formula	system	theory	remark	free-surface segregation energy of an interstitial solute in bulk iridium (Ir), solute at its post-cleavage position without relocation (negative if favourable) [eV]
N at the Ir Σ3 (112)[1-10] symmetric tilt GB (fcc)	solute concentration at the boundary of 1 atom/0.72 nm²	r2SCAN	not checked against measurements	-2.65